Simulation summary

With r²SCAN with a full core hole, we obtain for an O atom (neighbours Zn at 1.93 Å (which has 4 O), Zn at 1.98 Å (4 O), Zn at 2.00 Å (5 O), Zn at 2.18 Å (5 O)) in amorphous In-Zn oxide (In:Zn = 1:3) (defect-free, quenched sample 2, 1 eV broadening, energy scale calibrated to ZnO's measured peak) (remark: not checked against measurements; a learned potential made the glass) a cross section at the 1st of 2 maxima in the O K-edge NEXAFS spectrum of 0.91 Mb and an O K-edge XANES peak height (absolute cross section, 2nd of 2 peaks) of 0.96 Mb.
With optB88-vdW//rev-vdW-DF2, we obtain for the reaction Ru(cymene)(tmm)(g) + 7/2 chd(g) → Ru(s) + 35/6 C6H6(g) + 13/2 H2(g) (chd: 1,3-cyclohexadiene, cymene: p-cymene, tmm: trimethylenemethane) (remark: this method missed its lab check, putting depositions too far uphill) an E_elec(products) − E_elec(reactants) of -0.45 eV, a thermodynamic driving force as ΔG of reaction at 200 °C, each gas at 1 bar of -6.29 eV, a thermodynamic driving force as ΔG of reaction at 300 °C, each gas at 1 bar of -7.23 eV and a thermodynamic driving force as ΔG of reaction at 400 °C, each gas at 1 bar of -8.18 eV.
With PBEsol ΔSCF on r²SCAN+rVV10 geometries, we obtain for a C atom (in C14H17Ru; bonded to 3 H and C; 4.9 Å above the adsorbate-free surface's top heavy atom) of reacted Ru(EtCp)2 (split into C14H17Ru (on Ir) and H (on Ir)) on bare Ir(111) (coverage 0.98 per nm²) (remark: not checked against measurements; other products may be lower; the hole is probably overscreened in this small cell; a charge-transfer final state, so the main line may lie higher) a core-level C 1s binding-energy shift (relative to C bonded to 3 H and C in gaseous Ru(EtCp)2, after adding the adsorbate-free surface's work function) of 0.70 eV.
With HSE06 on r²SCAN geometries, we obtain for a Zn atom (bonded to 5 O at 1.95 to 2.31 Å) in amorphous InGaZnO4 (cooled at 3 K/ps) (defect-free, quenched sample 5) (remark: such values missed their lab check; a learned potential made the glass) a zinc-67 quadrupolar coupling C_Q of -15.8 MHz.
Calculations on a shorted capacitor of polar (Pca21) Hf0.5Zr0.5O2 (001) between Ti-ended TiN(111) electrodes (8 cation planes thick, ordered alloy, rock-salt TiN strained to fit the film, abrupt single-domain model, polarization counted from cubic fluorite, with Ti in place of all the outermost cations at its top interface, polarized away from the top interface, at the interface that the polarization points away from) with r²SCAN+rVV10 (remark: not checked against measurements; the film became distorted at an interface) yield an interfacial O–Ti contact density (O in the film, Ti in the electrode) of 22.7 per nm², a shortest distance from a film oxygen atom to an electrode titanium atom of 2.03 Å, a ⟨d⟩ of O(film)–Ti(electrode) contacts of 2.09 Å, an interfacial density of contacts between film Ti and electrode Ti atoms of 22.7 per nm², a minimum Ti–Ti contact distance across the film/electrode interface of 2.85 Å and an average Ti(film)–Ti(electrode) contact distance of 3.36 Å.
With r²SCAN on r²SCAN+rVV10 geometries, we obtain for a surface O atom (bonded to H and 2 Al, and to Hf of the adsorbate; donating 2 H bonds to O; level with the adsorbate-free surface's top heavy atom; O-Al 1.85 to 2.06 Å, O-adsorbate Hf 2.30 Å) beside the adsorbed product of the step O-HfCl3* + H2O → O-HfCl2(OH)* + HCl (earlier: HfCl4 binds at O-H and loses Cl as HCl) on hydroxylated α-Al2O3(0001), with 15.3 bridging OH per nm² (coverage 0.73 per nm²) (remark: the product may have lower forms) a Bader effective charge of oxygen in the ground state of -1.50 e and an O Bader charge (core-hole state, incl. hole charge) of -0.93 e.
Calculations on an O atom (neighbours In at 2.11 Å (which has 6 O), In at 2.17 Å (6 O), In at 2.19 Å (5 O), Zn at 2.23 Å (5 O)) in non-crystalline In–Ga–Zn oxide with [In]:[Ga]:[Zn] = 3:1:2 (pristine, quenched model 3, 1 eV broadening, energies calibrated against the measured ZnO peak) with r²SCAN with half a core hole (remark: such values missed their lab check; a learned potential made the glass) yield a X-ray absorption onset E_onset at the O K edge (0.25 Mb criterion) of 531.04 eV, an E_centroid (O K-edge XAS, 528–548 eV) of 538.41 eV, a 1st peak energy in O K-XANES (of 4 peaks) of 533.2 eV, an O K-edge absorption peak energy (2nd of 4 peaks) of 535.7 eV, a position of the 3rd of 4 oxygen K-edge X-ray absorption peaks of 537.7 eV and an energy of the 4th of 4 peaks in the oxygen K-edge X-ray absorption spectrum of 540.4 eV.
With rev-vdW-DF2, we obtain for the reaction CH3CH(CH3)NCHCH3* → CH3CH(CH3)NCCH3* + H* on Ni/Si-terminated NiSi(111) (remark: not checked against measurements) a reaction energy E_rxn, non-interacting separate adsorbates of -0.08 eV.
With harmonic transition-state theory on RPBE//rev-vdW-DF2, we obtain for the surface reaction Al(CH3)3Cl_ads → Al(CH3)3_ads + Cl_ads on single-crystal Rh(211) (remark: a pose with a barely broken bond is lower; the saddle is mainly another motion than the bond's breaking; further bonds break past the saddle) a lg(k_fwd/s⁻¹) at 200 °C of 12.4, a lg(k_fwd/s⁻¹) at 300 °C of 12.5 and a lg(k_fwd/s⁻¹) at 400 °C of 12.5.
With HSE, we obtain for a near-interfacial C DB (three back bonds to Si) with added F in a stack of SiO2 on (11-20)-face 4H-SiC (0.9 Å on the 4H-SiC side of interface 1) (remark: one site in one model; the site was built around H, so may be tight; a lower structure may be missing; not checked against measurements) a dissociation energy for release of a free F atom, defect charge q = 0 in both initial and final states of 3.62 eV, a binding energy of F relative to the gas-phase atom (Fermi energy at the valence-band maximum of 4H-SiC, positive if favourable) of 3.62 eV, a F removal energy referenced to the free atom at EF = (Ec + Ev)/2 of 4H-SiC (positive if bound) of 3.62 eV and a binding energy relative to an isolated F atom with the Fermi level at the conduction band minimum of 4H-SiC (positive = bound) of 2.37 eV.
Calculations on a surface Ga atom (bonded to 3 N, and to In of the adsorbate; 0.1 Å above the adsorbate-free surface's top heavy atom) beside reacted InMe3 (split into CH3In (on Ga and N), CH3 (on N) and CH3 (on Ga)) on bare GaN(10-10) (coverage 1.01 per nm²) with PBEsol ΔSCF on r²SCAN+rVV10 geometries (remark: its lab check passed, but had no case like this; other products may be lower) yield a Ga 2p3/2 core-level shift with respect to the substrate line of 0.26 eV.
With HSE06 ΔSCF on r²SCAN+rVV10 geometries, we obtain for a Ru atom (bonded to 7 C) of gaseous tricarbonyl(2,3-dimethylbutadiene)ruthenium (Ru(dmbd)(CO)3) (free molecule) (remark: its lab check passed, but lacked some of these elements; its calibration, in a metal, may not carry over; less sure for a transition metal in a compound) a Ru 3d5/2 XPS binding energy on the vacuum scale with single-line experimental calibration of 287.26 eV.
Calculations on Br⁺ fragment ion production via e⁻ + CF3Br → CF3 + Br⁺ + 2e⁻ in the gas phase with PBE0-D3(BJ)//ωB97X-D3(BJ) yield an Eth (thermochemical, 0 K) of 14.66 eV.
With r²SCAN molecular dynamics, we obtain for the recoil ejection of Si from the surface of bare Si(100), with buckled dimers (p(2×2)) (kick 50° from the outward normal at a random open azimuth to the Si atom, which has 3 Si-Si bonds to the surface and is outermost, 1.18 nm² cell at 0 K, one trajectory after a recoil of 14.27 eV) a change in potential energy ΔU at t = 8.31 fs of 1.20 eV, a change in potential energy ΔU at t = 17.1 fs of 2.69 eV, a change in potential energy ΔU at t = 26.47 fs of 3.80 eV, a change in potential energy ΔU at t = 37.39 fs of 4.28 eV, a change in potential energy ΔU at t = 50.84 fs of 4.58 eV and a change in potential energy ΔU at t = 69.37 fs of 5.45 eV.
Calculations on H2 adsorbed on Mo(321) with an F precoverage of 10.8 nm⁻² (supercell area of 1.11 nm²) with RPBE//rev-vdW-DF2 (remark: a rough estimate, and no saddle) yield a ΔE_pen of the molecule through the layer, relative to the free gas-phase molecule of 0.59 eV.
Calculations on the gas-phase dissociative electron attachment e⁻ + Et2S2 → CH3CH2SSCH2CH2 + H⁻ (parent molecule: diethyl disulfide) with ωB97M-V//ωB97X-D3(BJ) (remark: not checked against measurements) yield an Eth (thermochemical, 0 K) of 3.49 eV.
With r²SCAN+rVV10, we obtain for the reaction Hf-O + HCl → Hf-Cl + H-O of one molecule with one Hf-O bond in glassy HfSiO4 (at one 1.99 Å bond picked for a low transition state, with the attacked Hf bonded to 5 O, and the leaving O to 1 Si and 1 Hf at an angle of 109° to the bond, with the molecule beside it, before it reacts) (remark: a learned potential made the glass) a distance between the attacked Hf and the leaving O of 1.99 Å, a Hf–Cl_mol distance at the attacked Hf of 3.47 Å, an interatomic distance between the reacting molecule's Cl and the migrating H of 1.31 Å and a distance between the leaving-group oxygen and the transferring hydrogen of 3.81 Å.
Calculations on the reaction SiF2N(CH3)2* → N(CH3)2* + SiF2* on Si-terminated NbSi2(10-12) with RPBE//rev-vdW-DF2 (remark: not checked against measurements) yield a reaction energy E_rxn, non-interacting separate adsorbates of 0.38 eV.
Calculations on a freestanding [111]-oriented nanowire, 1.73 nm in diameter, of Nb in Im-3m (37 atoms in one repeat length) with PBEsol + non-self-consistent spin-orbit coupling on rescaled r²SCAN geometries (remark: functionals differ widely on its moments; its moments gain little, and may vanish with more k-points) yield a DOS at EF of 1.20 states/(eV atom).
Calculations on LuNiB4 in Pbam (r2SCAN-relaxed structure, c < a < b) with GGA-PBEsol yield an average carrier speed at the Fermi level of 3.84 ×10⁵ m/s.
With r²SCAN+rVV10, we obtain for an O atom (bonded to S, and to Al of the surface) of intact adsorbed SO2 on clean RuAl(110) surface (surface coverage 1.00 nm⁻²) a r(O-S) of 1.57 Å, a bond length between adsorbate O and surface Al of 1.87 Å and a Δz above the uppermost heavy atom of the adsorbate-free surface of 1.9 Å.
Calculations on the gas-phase reaction Pt(MeCp)(CH3)3 → Pt(MeCp)(CH3)2 + CH3 with optB88-vdW//PBE0-D3(BJ) (remark: not checked against measurements) yield a heat of reaction, ΔH, at 298 K of 212.7 kJ/mol.
With r²SCAN+rVV10, we obtain for wurtzite Al0.75Sc0.25N co-doped with Zn (2.08% of cation sites) and Zr (2.08% of cation sites) (σ = 0, monodomain, single SQS configuration, Al34Sc12ZrZnN48) (remark: this method missed its lab check) a piezoelectric charge coefficient (d33) of 15.0 pm/V, a piezoelectric charge coefficient (d31) of -5.6 pm/V, a piezoelectric charge coefficient (d15) of -2.8 pm/V and a clamped-film piezoelectric coefficient d33,f along c of 9.06 pm/V.
Calculations on an unsaturated bond on a Si atom bonded to three O atoms, close to the interface of SiO2 on Si0.75Ge0.25(001) strained to match Si (3.6 Å into the amorphous SiO2 from interface 2, total charge 0, reaction: Si-Cl + H2O → Si-OH + HCl) with r²SCAN + transition-state theory with a kT/h prefactor (remark: one path at one site in one model; the reactants have a lower arrangement; not checked against measurements) yield an order of magnitude, log10(k/s⁻¹), of the forward rate with zero-point vibrational energy correction at 125 °C of -1.4 and an order of magnitude, log10(k/s⁻¹), of the forward rate with zero-point vibrational energy correction at 400 °C of 4.7.
With RPBE, we obtain for the Σ33 (225)[1-10] symmetric tilt grain boundary in rock-salt TiN (remark: not checked against measurements) a grain boundary energy of 2.392 J m⁻².
Calculations on the reaction AcOH → OAc* + H* (by O-H scission, opening one of the surface's Si-N bonds; AcOH = acetic acid) on amorphous Si3N4 with 4.3 NH2 and 4.3 NH per nm² (1.16 nm² cell, gas at 10 Pa) with transition-state theory on HSE06-D3(BJ)//r²SCAN+rVV10 (remark: r2SCAN+rVV10 missed its lab check on sticking probabilities; its edge-sharing tetrahedra may be unusually reactive; one patch of a glass that a learned potential made; the slab has a lower form; with estimated vibrations) yield a base-10 logarithm of the unimolecular rate constant from the adsorbed state in s⁻¹ at 250 °C of 7.6.
With ωB97X-D3(BJ), we obtain for the gas-phase abstraction Rh(Me-amd)(CO)2 + H → Rh(CH3NC(CH3)NCH2)(CO)2 + H2 (Me-amd: N,N'-dimethylacetamidinate) a q_Rh (Hirshfeld, product 1) of 0.19 e, a length of the hydrogen–hydrogen bond formed in the second reaction product of 0.76 Å and a Mayer bond order (MBO) of the H–H bond formed in the second product of 1.00.
Calculations on adsorbed AlH(acac) on the mixed Al/Co-terminated CoAl(110) surface (acac: acetylacetonate) with rev-vdW-DF2 yield a minimum bond length from adsorbed-species aluminum to surface cobalt of 2.33 Å, a shortest aluminum-aluminum bond from adsorbate to surface of 2.81 Å, a minimum bond length from adsorbed-species hydrogen to surface cobalt of 1.53 Å, a maximum C–C bond distance in the adsorbate of 1.50 Å, an adsorbate Al–O bond length of 1.84 Å and a max. C-O bond length (adsorbate) of 1.30 Å.
With r²SCAN+rVV10//rev-vdW-DF2, we obtain for the reaction 13/3 TiSi2(s) + Ti(N(CH3)2)3Cp(g) → 26/3 SiC(s) + 7/3 TiC(s) + 3 TiN(s) + 23/2 H2(g) (remark: this method missed its lab check, putting depositions too far uphill) an E_elec(products) − E_elec(reactants) of -10.16 eV, a thermodynamic driving force as ΔG of reaction at 200 °C, each gas at 1 bar of -17.71 eV, a thermodynamic driving force as ΔG of reaction at 300 °C, each gas at 1 bar of -18.75 eV and a thermodynamic driving force as ΔG of reaction at 400 °C, each gas at 1 bar of -19.81 eV.
Calculations on the gas-phase dissociative electron attachment e⁻ + HfCp2(OH)2 → HfCp(OH)2⁻ + Cp with r²SCAN-D4//ωB97X-D3(BJ) (remark: not checked against measurements) yield an Eth (thermochemical, 0 K) of 3.45 eV.
With PBE0-D3(BJ)//ωB97X-D3(BJ), we obtain for the gas-phase dissociative electron attachment e⁻ + GeCl3(NEtMe) → GeCl2(NEtMe) + Cl⁻ (remark: not checked against measurements) an Eth (thermochemical, 0 K) of 0.17 eV.
With ωB97M-V/C-PCM//B3LYP-D4, we obtain for the aqueous oxidation of the Si-H bond of Si(NH2)3-H (a cluster model of hydrogen-rich nitride or polysilazane) by H2O2 (stepwise oxidative pathway, 1 M etchant, 3 added explicit waters) (remark: this method missed its lab check) a free energy of the pre-reaction complex with respect to the isolated reactants at 25 °C of 22.5 kJ/mol, a relative Gibbs energy of intermediate 1 (adduct, 25 °C, separated reactants = 0) of -9.0 kJ/mol, a TS2 free energy referenced to the free reactants (H-transfer step, T = 25 °C) of 10.2 kJ/mol, a G_rel of intermediate 2 (adduct, 25 °C, reference: reactants at infinite separation) of 13.8 kJ/mol, a G_rel of the 3rd TS (Si-O bond-forming step, T = 25 °C, zero at separated reactants) of 58.5 kJ/mol and a Gibbs free energy of the third intermediate (adduct) relative to the separated reactants at 25 °C of 62.8 kJ/mol.